SrCu2Ga(11-20) surface in R-3m, #166, 6.4 Å film | r²SCAN | calculated band gap: 0.0 eV
ScInAl2N4(110) surface in Imma, #74, 4.3 Å film | GGA-PBEsol | calculated band gap: 1.2 eV